Computed values

formula & case & functional & remark & core-level O 1s binding energy (from the vacuum level of the adsorbate-free surface, calibrated to one measured line) [eV] & core-level O 1s binding-energy shift (relative to the substrate's own line) [eV] \\
\hline
α-cristobalite SiO$_{2}$ (101) with silanol number α$_{OH}$ = 4.9 nm⁻² (single silanols) & surface O atom (bonded to Si, and to Hf of the adsorbate; 0.4 Å below the adsorbate-free surface's top heavy atom) beside the adsorbed product of the step O-H* + Hf(OEt)4 → O-Hf(OEt)3* + EtOH, adsorbed at an areal density of 0.61/nm² & HSE06 ΔSCF on r²SCAN+rVV10 geometries & its lab check passed, but had no case like this; the product may have lower forms & 536.56 & -1.40 \\